DFT results

formula; space group; functional; result
Pt₄IrCo₅Gd₂; Immm, no. 71; PBEsol; "mean density of states in a window of roughly ±0.4 eV centred on EF 1.278 states/eV per atom; spin polarization ratio near the Fermi energy -44.12 %; Hill shear modulus 69.25 GPa; Hill Young's modulus EH 183.6 GPa; ω_max(Γ) of the simulation cell 257.6 cm-1; largest single-site spin moment (m_max) 6.861 μ_B"
HfAg₂As₂; P3̄m1, no. 164; PET-OMat-S (machine-learned potential); heat of formation -0.3 eV atom⁻¹